DFT results

Al$_{8}$Y$_{3}$La [P$\bar{4}$m2, #115] by LDA (remark: doubtful: it includes the strain energy of another functional's geometry) → ΔH$_{mix}$ relative to YAl$_{2}$ (Fd$\bar{3}$m) and LaAl$_{2}$ (Fd$\bar{3}$m) 14.60 meV per atom